Simulation summary

With r2SCAN, we obtain for Fe2RhSi in F-43m an unscreened Drude ħω_p of 4.88 eV, a first (lowest) plasmon energy of 9.66 eV, a localized surface plasmon resonance quality factor −ε_1/ε_2 at 633 nm of 0.13, a fraction of incident sunlight absorbed by an opaque specimen of 44 %, a luminous transmittance T_lum for a 10 nm thin film of 21 % and an average interband contribution to Im(ε) in the 800–2500 nm range of 18.
With r2SCAN, we obtain for AlCu3Ca2 in P63/mmc an unscreened Drude ħω_p of 3.92 eV, a smallest principal value of unscreened ħω_p of 3.42 eV, a first (lowest) plasmon energy of 12.16 eV, a localized surface plasmon resonance quality factor −ε_1/ε_2 at 633 nm of 0.62, a fraction of incident sunlight absorbed by an opaque specimen of 30 % and a luminous transmittance T_lum for a 10 nm thin film of 32 %.
Calculations on Nb2ScSi2 in P4/mbm with r2SCAN yield an unscreened Drude ħω_p of 3.44 eV, a smallest principal value of unscreened ħω_p of 1.80 eV, a first (lowest) plasmon energy of 18.76 eV, a fraction of incident sunlight absorbed by an opaque specimen of 47 %, a luminous transmittance T_lum for a 10 nm thin film of 19 % and a width of the hyperbolic region of 0.25 eV.
With r2SCAN, we obtain for ZnRu5Y6 in Immm an unscreened Drude ħω_p of 4.44 eV, a smallest principal value of unscreened ħω_p of 4.30 eV, a first (lowest) plasmon energy of 11.40 eV, a localized surface plasmon resonance quality factor −ε_1/ε_2 at 633 nm of 0.35, a fraction of incident sunlight absorbed by an opaque specimen of 40 % and a luminous transmittance T_lum for a 10 nm thin film of 36 %.
With r2SCAN, we obtain for GaFe6Ge in P4/mmm an unscreened Drude ħω_p of 4.28 eV, a smallest principal value of unscreened ħω_p of 4.21 eV, a first (lowest) plasmon energy of 18.58 eV, a localized surface plasmon resonance quality factor −ε_1/ε_2 at 633 nm of 0.44, a fraction of incident sunlight absorbed by an opaque specimen of 37 % and a luminous transmittance T_lum for a 10 nm thin film of 21 %.
Calculations on SnPd4B in Cmc21 with r2SCAN yield an unscreened Drude ħω_p of 4.13 eV, a smallest principal value of unscreened ħω_p of 3.50 eV, a first (lowest) plasmon energy of 13.94 eV, a localized surface plasmon resonance quality factor −ε_1/ε_2 at 633 nm of 0.36, a fraction of incident sunlight absorbed by an opaque specimen of 40 % and a luminous transmittance T_lum for a 10 nm thin film of 32 %.
Calculations on GaNiV2 in Immm with r2SCAN yield an unscreened Drude ħω_p of 3.80 eV, a smallest principal value of unscreened ħω_p of 2.53 eV, a first (lowest) plasmon energy of 17.23 eV, a fraction of incident sunlight absorbed by an opaque specimen of 42 %, a luminous transmittance T_lum for a 10 nm thin film of 21 % and a width of the hyperbolic region of 0.00 eV.
Calculations on AlPd2Y2 in Immm with r2SCAN yield an unscreened Drude ħω_p of 4.20 eV, a smallest principal value of unscreened ħω_p of 2.79 eV, a first (lowest) plasmon energy of 12.54 eV, a localized surface plasmon resonance quality factor −ε_1/ε_2 at 633 nm of 0.68, a fraction of incident sunlight absorbed by an opaque specimen of 38 % and a luminous transmittance T_lum for a 10 nm thin film of 40 %.
With r²SCAN+rVV10, we obtain for Ag4SiTe5 in I4 an unscreened Drude ħω_p of 3.69 eV, a smallest principal value of unscreened ħω_p of 3.37 eV, a first (lowest) plasmon energy of 14.91 eV, a fraction of incident sunlight absorbed by an opaque specimen of 47 %, a luminous transmittance T_lum for a 10 nm thin film of 46 % and a width of the hyperbolic region of 0.00 eV.
With r2SCAN, we obtain for ZrCrB in P4/nmm an unscreened Drude ħω_p of 4.19 eV, a smallest principal value of unscreened ħω_p of 2.82 eV, a first (lowest) plasmon energy of 8.76 eV, a localized surface plasmon resonance quality factor −ε_1/ε_2 at 633 nm of 0.10, a fraction of incident sunlight absorbed by an opaque specimen of 40 % and a luminous transmittance T_lum for a 10 nm thin film of 19 %.
With r²SCAN+rVV10, we obtain for Bi3Pd4Sr2Sb in P-4m2 an unscreened Drude ħω_p of 3.77 eV, a smallest principal value of unscreened ħω_p of 2.14 eV, a first (lowest) plasmon energy of 10.97 eV, a localized surface plasmon resonance quality factor −ε_1/ε_2 at 633 nm of 0.81, a fraction of incident sunlight absorbed by an opaque specimen of 40 % and a luminous transmittance T_lum for a 10 nm thin film of 55 %.
With r²SCAN+rVV10, we obtain for In2YGeTe4 in P2/m an unscreened Drude ħω_p of 2.22 eV, a smallest principal value of unscreened ħω_p of 1.80 eV, a first (lowest) plasmon energy of 14.92 eV, a fraction of incident sunlight absorbed by an opaque specimen of 52 %, a luminous transmittance T_lum for a 10 nm thin film of 21 % and a width of the hyperbolic region of 0.00 eV.